Simulation summary

Calculations on the reaction HfCl4 → HfCl3* + Cl* at a full inhibitor layer of phenylphosphonic acid (bound by PhPO3H2 + OH* → PC6H5O3* + H* + H2O; 3.3 per nm²), less one molecule per cell, on a-HfO2 (6.7 OH/nm²) (cell footprint 1.19 nm²) with HSE06-D3(BJ)//r2SCAN+rVV10 (remark: not checked against measurements; one patch of a glass that a learned potential made) yield a ΔE_TS (vs. separated reactants) of -0.85 eV, a barrier height measured from the adsorbed state of 0.80 eV and an inhibitor-induced shift in transition-state energy (inhibited minus uninhibited surface, each at its best site) of 1.52 eV.

With rev-vdW-DF2//r2SCAN+rVV10, we obtain for the reaction Si(OH)(OtBu)3 → Si(OH)(OtBu)2* + OtBu* (Si(OH)(OtBu)3 = tris(tert-butoxy)(hydroxy)silane) at a full inhibitor layer of (dimethylamino)trimethylsilane (bound by SiMe3(NMe2) → SiC5H14N* + ½ H2; 2.0 per nm²), less one molecule per cell, on bare W(110) (1.48 nm² cell) (remark: not checked against measurements; an unconfirmed saddle) a ΔE_TS (vs. separated reactants) of 1.05 eV, a barrier height measured from the adsorbed state of 2.30 eV and an inhibitor-induced shift in transition-state energy (inhibited minus uninhibited surface, each at its best site) of 2.54 eV.

With optB88-vdW//r2SCAN+rVV10, we obtain for the reaction Ru(cymene)(chd) → Ru(cymene)* + chd* (Ru(cymene)(chd) = (1,3-cyclohexadiene)(p-cymene)ruthenium) at a full inhibitor layer of aniline (bound by aniline → C6H6N* + ½ H2; 4.5 per nm²) on bare TiN(100) surface (cell footprint 1.78 nm²) (remark: not checked against measurements; a surface atom is drawn up, over an unknown barrier; from a constrained structure, not a true saddle) a ΔE_TS (vs. separated reactants) of 5.21 eV and a barrier height measured from the adsorbed state of 6.04 eV.

Calculations on the reaction Ru(PhEt)(Et-chd) → Ru(Et-chd)* + PhEt* (Ru(PhEt)(Et-chd) = (1-ethyl-1,4-cyclohexadiene)(ethylbenzene)ruthenium) at a full inhibitor layer of butanethiol (bound by BuSH → C4H9S* + ½ H2; 6.1 per nm²) on bare (111) face of copper (cell footprint 1.48 nm²) with r2SCAN+rVV10 (remark: not checked against measurements; a surface atom is drawn up, over an unknown barrier; its electronic state is in doubt; the top may be a constrained point on the way into the layer) yield a ΔE_TS (vs. separated reactants) of 3.46 eV and an inhibitor-induced shift in transition-state energy (inhibited minus uninhibited surface, each at its best site) of 3.91 eV.